Simulation summary

| Formula | Space group | System | Functional | Theoretical maximum gap around the Fermi energy [eV] | Theoretical energy gap between occupied and unoccupied states [eV] | experiment |
|---|---|---|---|---|---|---|
| orthorhombic SnGeO<sub>4</sub> | Pmn2<sub>1</sub>, #31 | neutral tin monovacancy (V<sub>Sn</sub>), calculated in a cell of 24 atoms | PBE | 0.602 | 0.000 | - |
| cooperite (platinum(II) sulfide) | - | neutral sulfur monovacancy (V<sub>S</sub>), 32-atom simulation cell, -0.75% equibiaxial strain parallel to (001) | PBE | 0.553 | 0.553 | undoped PtS (P42/mmc): optical gap = 0.8 eV (298 K) |
| trigonal WMoS<sub>2</sub>Te<sub>2</sub> | P3m1, #156 | neutral tellurium monovacancy (V<sub>Te</sub>) (next to 3 W), calculated in a cell of 24 atoms | PBE+D3(BJ) | 0.214 | 0.214 | - |
| CdZnSnO4 | Imma | neutral Zn vacancy, 28-atom cell | PBEsol | 0.699 | 0.000 | - |